Computed values

Task: estimate the HSE06 (partly with r²SCAN force constants) + T-matrix and Boltzmann transport result for the H_P defect in GaP (defect charge +2, H in a relaxed off-site position, scattering by free carriers excluded) (remark: the same calculation in r2SCAN missed its lab check on dopants that give free carriers; the defect's scattering is probably a little low; rough, as an atom is too loosely held to be harmonic).
Answer: defect concentration at which κ_latt(300 K) is 10% below its defect-free value 4.9e+17 per cm³ and defect concentration at which κ_latt(300 K) is 50% below its defect-free value 9.9e+18 per cm³

Task: estimate the transition-state theory on HSE06-D3(BJ)//r²SCAN+rVV10 result for the reaction [C6H6N]* + Mo(C6H6)2 → [C6H6N]Mo(C6H6)* + C6H6 at a full inhibitor layer of aniline (bound by aniline + OH* → C6H6N* + H2O; 4.5 per nm²) on amorphous Al2O3 with 7.2 OH per nm² (1.11 nm² cell, gas at 10 Pa) (remark: not checked against measurements; one patch of a glass that a learned potential made; the slab has a lower form; with estimated vibrations).
Answer: Arrhenius-form activation energy for release of the gaseous product from the surface at 250 °C 0.25 eV and decadic logarithm of the rate constant for release of the gaseous product from the surface in s⁻¹ at 250 °C 12.7

Q: What does HISS + transition-state theory with a kT/h prefactor give for oxygen vacancy near the Si4O5N2/Si(001) interface (1.9 Å into the amorphous Si4O5N2 from interface 1, total charge 0, reaction: among the atoms of Si-Si + H2O, a step that breaks Si-Si and O-H and forms Si-H and Si-H) (remark: one path at one site in one model; a more direct path may be much lower; not checked against measurements)?
A: The log₁₀ of the forward reaction rate (s⁻¹) including zero-point energy at 125 °C is 1.0, the log₁₀ of the forward reaction rate (s⁻¹) including zero-point energy at 400 °C is 6.1, the log10(k_rev/s⁻¹) with zero-point energy correction at 125 °C is 3.0 and the log10(k_rev/s⁻¹) with zero-point energy correction at 400 °C is 7.3.

Task: estimate the rev-vdW-DF2//r²SCAN+rVV10 result for CF adsorbate on a fluorinated m-HfO2(-111) slab, 18.3 F atoms/nm² (molecular adsorbate, areal density 0.76 nm⁻²) (remark: not checked against measurements; the surface is metastable, as it has a lower form; at best metastable, as a reacted form is lower in r2SCAN+rVV10; a bond of the surface opens).
Answer: adsorption energy (negative if bound) -1.13 eV

Task: estimate the transition-state theory on r²SCAN+rVV10 result for the reaction TiCl4 → TiCl3* + Cl* at a full inhibitor layer of acetic acid (bound by AcOH → C2H3O2* + ½ H2; 7.6 per nm²) on clean Ru(0001) (in-plane cell area 1.57 nm², pressure of the gas 10 Pa) (remark: not checked against measurements; the adsorbed precursor is ionized, so this holds only at about one per cell; the inhibitors move aside, over an unknown barrier; the product can fall back, so it assumes a further step that takes 1 s; with estimated vibrations).
Answer: log10(r_net / s⁻¹) per site at 150 °C, competing reactions neglected -19.9, log10(r_net / s⁻¹) per site at 250 °C, competing reactions neglected -18.5 and log10(r_net / s⁻¹) per site at 350 °C, competing reactions neglected -17.6

Task: estimate the HISS + one-dimensional multiphonon theory with HSE06 coupling result for the N_i defect in 4H-SiC (space group P63mc, hexagonal) (M_tot = 1 μ_B at q = 0, M_tot = 0 μ_B at q = -1, metastable state at q = 0) (remark: one vibration describes it poorly; other routes probably dominate; depends on where the coupling is taken; such values missed their lab check badly, and real capture can be far faster).
Answer: direct non-radiative multiphonon capture cross-section for holes at room temperature, defect initially in charge state -1 1.8e-18 cm²

Q: What does transition-state theory on rev-vdW-DF2//r²SCAN+rVV10 give for tricarbonyl(trimethylenemethane)ruthenium adsorbed on a full inhibitor layer of benzoic acid (bound by PhCOOH + NH2* → C7H5O2* + NH3; 4.3 per nm²) on amorphous Si3N4 with surface densities of 4.3 NH2 and 4.3 NH per nm² (in-plane cell area 1.16 nm², pressure of the gas 10 Pa) (remark: not checked against measurements; one patch of a glass that a learned potential made; the slab has a lower form; with estimated vibrations)?
A: The log10(equilibrium coverage) of the molecularly adsorbed species at 250 °C, as a fraction of sites and with reactions neglected is -10.2.

Q: What does PBE0-D3(BJ) give for the gas-phase reaction MoF5 → MoF4 + F?
A: The d(Mo-F) to the leaving ligand in the reactant is 1.863 Å, the total Mayer-Wiberg bond order to the leaving ligand is 0.75, the relaxed force constant of the breaking bond is 431 N/m, the Bader fragment charge of the leaving ligand before dissociation is -0.62 e and the electronic dissociation energy to unrelaxed fragments is 439 kJ mol⁻¹.

Task: estimate the r²SCAN+rVV10 result for ZrO2 (Pca2₁) doped with Ge at 6.25% of the cation sublattice (film orientation (111), biaxial strain 0%, one Zr30Ge2O64 SQS, switching path: uniform, via Pbcm, oxygen through the cation planes).
Answer: volume per cation site (TS) 33.06 Å³ and computed band gap (at the transition state) 4.0 eV

Q: What does r²SCAN+rVV10 give for wurtzite AlN co-doped with Zn (12.5% of cation sites) and W (4.17% of cation sites) (fully relaxed, single Al40Zn6W2N48 SQS, single domain) (remark: not checked against measurements)?
A: The elastic stiffness C11 is 363 GPa, the elastic stiffness C12 is 137 GPa, the elastic stiffness C13 is 110 GPa, the elastic stiffness C33 is 324 GPa and the elastic stiffness C44 is 104 GPa.

Task: estimate the ωB97M-V//ωB97X-D3(BJ) result for gaseous SiMe(SiH3) (name: methyl(silyl)silicon).
Answer: energy of the relaxed cation relative to the cation at the neutral geometry -0.51 eV and ΔE_relax (anion, neutral geometry → anion geometry) -0.17 eV

Q: What does PBEsol ΔSCF on HSE06 geometries give for an O atom (bonded to 3 Hf at 2.06 to 2.22 Å; 3.3 Å from the defect's centre; 2.6 Å into the amorphous HfO2 from the interface) at an O vacancy (charge +2; 0.3 Å into the amorphous Al2O3 from the interface) in a stack of amorphous HfO2 on an amorphous Al2O3 substrate (remark: atoms' shifts narrowly missed their lab check; one small model of the interface; includes a wider rearrangement of the stack; atoms move off their sites; the defect has rebonded away from its first site; not converged with the cell's size)?
A: The O 1s CLS vs. the same atom with the defect absent is 1.15 eV and the O 1s binding-energy shift excluding final-state screening, vs. the same atom with no defect is 1.14 eV.

Q: What does ωB97M-V/SMD//B3LYP-D4 give for the sixth transition state in the aqueous cleavage of the Si-N bond of Si(CH3)(NH2)2-NHSiH3 (a cluster model of SiCN) by HF (3 further explicit waters, etchant at 1 mol/L, associative path; at this point: H transfer)?
A: The Wiberg bond index of the Si–N bond to the leaving group is 0.38, the IAO partial charge of the central Si is 1.69 e and the leaving-nitrogen IAO charge is -0.92 e.

Q: What does rev-vdW-DF2 give for the TS for inward diffusion of O at Si-terminated TaSi2(10-12) (O coverage 4.9 nm⁻² (5 per cell), least strongly bound atom between its lowest-energy surface and subsurface (depth ≤ 2.15 Å) sites, others stay on the surface) (remark: the saddle leads to a state with a displaced host atom)?
A: The maximum host-atom displacement induced by all O atoms in the cell is 1.08 Å and the energy needed to deform the host lattice to accommodate all O atoms in the cell is 3.22 eV.

Task: estimate the ωB97M-V/SMD//B3LYP-D4 result for the wet-etch step in which HCl in water breaks the Al-O bond of the Al2O3 cluster model Al(OH)F(H2O)-OAl(OH)2(H2O) (pathway with the new ligand coordinating to the metal first, 3 additional explicit waters, preformed etchant complex at 1 mol/L) (remark: this method missed its lab check; the metal has fewer neighbors than in many solids, so may react far more easily than its film; the metal may hold too few waters; ωB97M-V's barriers on metals are below measured ones; forms with a further bridge, which can be much lower, were left out).
Answer: Gibbs free energy barrier at 25 °C (largest rise from the reactants or any preceding minimum) 74.1 kJ mol⁻¹ and log10 of the Eyring rate constant per bond (s⁻¹) at 25 °C and 1 M preassociated etchant -0.2

Task: estimate the ωB97M-V/C-PCM//B3LYP-D4 result for the aqueous cleavage of the Ti-N bond of Ti(OOH)(OH)2-NHTi(OH)3 (a cluster model of titanium nitride in peroxide) by H3PO4 (pathway with the entering group first bound to the metal, at 1 M etchant with 3 more explicit waters) (remark: this method missed its lab check; includes the metal's uptake of water; the metal may hold too few waters; forms with a further bridge, which can be much lower, were left out).
Answer: G(reactant complex) − G(separated reactants) at 25 °C -13.7 kJ mol⁻¹, Gibbs free energy of the first transition state (Ti-O bond formation) relative to the separated reactants at 25 °C 45.5 kJ mol⁻¹, free energy of intermediate 1 (bond not yet cleaved, new ligand other than water bound to the metal) at 25 °C with respect to the separated reactants 27.7 kJ mol⁻¹, ΔG(IM2) relative to isolated reactants (bond unbroken, new metal-bound group other than H₂O, T = 25 °C) -45.5 kJ mol⁻¹, ΔG‡ for Ti-N bond cleavage via TS3 measured from the separated reactants at 25 °C -12.5 kJ mol⁻¹ and free energy of the product complex with respect to the isolated reactants at 25 °C -90.7 kJ mol⁻¹

Task: estimate the RPBE//rev-vdW-DF2 result for the reaction Ir(cod)(Cp)* + H* → Ir(cod)* + CpH* on Ir(111) (cod: 1,5-cyclooctadiene) (remark: this method puts whole depositions too far uphill).
Answer: reaction energy relative to isolated adsorbed species, without coadsorbate interactions -1.95 eV

Q: What does r²SCAN ΔSCF on r²SCAN+rVV10 geometries give for a Zn atom (in ClZn; bonded to Cl, and to 3 Cu of the surface) of reacted ZnCl2 (split into ClZn (on Cu) and Cl (on Cu)) on bare Cu(111) (coverage 1.14 per nm²) (remark: not checked against measurements; other products may be lower)?
A: The Zn 2p3/2 chemical shift from zinc bonded to 2 Cl in the free ZnCl2 molecule, vacuum-referenced by adding the adsorbate-free surface's work function is -4.49 eV, the initial-state (IS) shift of the Zn 2p3/2 core-electron binding energy from that of Zn attached to 2 Cl in gaseous ZnCl2, corrected by adding the adsorbate-free surface's work function is -1.13 eV and the core-hole screening part of ΔE_B(Zn 2p3/2) relative to Zn coordinated by 2 Cl in ZnCl2(g), with the adsorbate-free work function Φ added is -3.36 eV.

Q: What does harmonic transition-state theory on optB88-vdW//rev-vdW-DF2 give for the SiHCH2CHCH2* → SiCH2CHCH2* + H* step on the Ni-terminated δ-Ni2Si(100) slab (axes b < a < c) (remark: the same calculation in rev-vdW-DF2 missed its lab check on barriers)?
A: The log10 k_f(200 °C) in s⁻¹ is 10.5, the log10 k_f(300 °C) in s⁻¹ is 11.1, the log10 k_f(400 °C) in s⁻¹ is 11.5 and the log10 of the reverse rate coefficient in s⁻¹ per surface site at 300 °C, for unit coverages of the reacting species is 10.4.

Task: estimate the B2GP-PLYP-D3(BJ)//ωB97X-D3(BJ) result for the electron-induced dipolar dissociation of gaseous SiCl2(CO) into Cl⁻ and SiCl(CO)⁺ (remark: not checked against measurements).
Answer: thermochemical threshold E_th(0 K) 7.71 eV

Q: What does harmonic transition-state theory on RPBE//rev-vdW-DF2 give for the reaction CH3N(CH3)CH2CHN(CH2)CH2* → CH2CHN(CH2)CH2* + N(CH3)2* on Si-terminated NiSi2(111)?
A: The log10 k_f(200 °C) in s⁻¹ is 0.7, the log10 k_f(300 °C) in s⁻¹ is 2.8, the log10 k_f(400 °C) in s⁻¹ is 4.3 and the log10 of the reverse rate coefficient in s⁻¹ per surface site at 300 °C, for unit coverages of the reacting species is -5.4.

Q: What does hybrid DFT (HSE06) give for the V_Si-O_i associate in Si (charge -1, spin 1/2, about C2v symmetry, nucleus: Si with 3 Si at 2.33 to 2.38 Å, with the most spin, mean of 2 alike) (remark: the isotropic part lacks core polarization)?
A: The ²⁹Si a_iso is -403 MHz and the axial component b of the ²⁹Si hyperfine tensor (A∥ = a + 2b) is -27.9 MHz.

Q: What does transition-state theory on HSE06-D3(BJ)//r²SCAN+rVV10 give for the reaction [C5H7O2]* + MoF6 → F* + [C5H7O2]MoF5* at a full inhibitor layer of acetylacetone (enol) (bound by Hacac → C5H7O2* + H*; 0.7 per nm²) on a-SiO2 with a surface OH coverage of 4.1 per nm² (in-plane cell area 1.45 nm², pressure of the gas 10 Pa) (remark: not checked against measurements; an unconfirmed saddle; one patch of a glass that a learned potential made; the slab has a lower form; with estimated vibrations)?
A: The log k (base 10, k in s⁻¹) for the surface reaction from the adsorbed state at 400 °C is 3.3.

Q: What does PBEsol on HSE06 geometries give for the Si_N defect in AlN (charge +1, spin 1, about Cs symmetry, nucleus: N with 4 Al at 1.88 to 1.91 Å, 3.25 Å from the atom with the most spin)?
A: The a_iso(¹⁴N) is 3.17 MHz, the dipolar hyperfine coupling T of ¹⁴N (A∥ = A_iso + 2T) is 1.17 MHz, the C_Q(¹⁴N) is 0.31 MHz and the integrated spin magnetization in the atom's Voronoi volume is 0.047 electrons.

Q: What does r²SCAN with spin–orbit coupling give for La5Cu4P4O4Cl2 (space group I4/mmm, tetragonal) (r2SCAN-relaxed structure)?
A: The v_F (Fermi-surface average) is 4.62 ×10⁵ m/s.

Task: estimate the ωB97X-D3(BJ) result for gaseous Si(OH)3(OCH2CH3).
Answer: electric dipole magnitude 0.39 D

Q: What does rev-vdW-DF2//r²SCAN+rVV10 give for tetrakis(dimethylamido)hafnium adsorbed on O-precovered Mo(110) (θ = 0.5 ML, threefold hollows, 2×1 structure) (1.12 nm² supercell) (remark: not checked against measurements; the adsorbed molecule has a nearly broken bond)?
A: The energy change on adsorption of the intact molecule (negative if bound) is -2.77 eV.

Task: estimate the DFT (r2SCAN) result for the Σ39 (752)[-111] symmetric tilt grain boundary in bcc Nb.
Answer: site-to-nucleus distance of the largest interstitial site 2.06 Å

Task: estimate the RPBE//rev-vdW-DF2 result for O atom transfer from adsorbed CH3C(CH3)O to the Al-terminated Al3Ti(110) surface, leaving CH3CCH3*.
Answer: activation energy from the adsorbed reactant 0.19 eV and transition-state energy referenced to the vapour-phase reactant 0.10 eV

Q: What does r²SCAN + a Boltzmann size-effect model give for body-centered cubic Li (single-crystalline, (001) top surface, I ∥ [100], specularity parameter p = 0 at all surfaces)?
A: The thin-film resistivity at 295 K and 5 nm thickness is 17.2 micro-ohm cm, the thin-film resistivity at 295 K and 10 nm thickness is 13.3 micro-ohm cm and the thin-film resistivity at 295 K and 20 nm thickness is 11.5 micro-ohm cm.

Q: What does B3LYP-D4/C-PCM give for the fourth transition state in the aqueous cleavage of the Ge-O bond of Ge(OH)2F-OSiH3 (a cluster model of SiGe's oxide) by HF with H3O⁺ (3 further explicit waters, etchant at 1 mol/L, its parts already together, associative path; at this point: 2 H transfers)?
A: The Ge–O distance to the leaving group is 1.903 Å and the magnitude of the imaginary frequency ν‡ is 533 cm^-1.

Q: What does DFT (r2SCAN) give for a Ga atom (neighbours O at 1.84, 1.85, 1.88 and 1.94 Å; nearest metal Ga at 2.69 Å; 4.61 Å from the defect) at an O vacancy (charge +1; the missing O was bonded to 3 Ga; nearest metals Ga at 2.0 Å, Ga at 2.4 Å, Ga at 2.5 Å, Ga at 3.1 Å and Zn at 3.5 Å) in amorphous oxide of Ga and Zn in the atomic ratio 5:1 (remark: a learned potential made the glass; this form is never the stable one in HSE06)?
A: The spin-up minus spin-down s-electron count in the atomic PAW sphere is 0.004 electrons, the atomic p spin population (PAW sphere) is 0.002 electrons and the atomic d spin population ρ_d within the PAW radius is 0.001 electrons.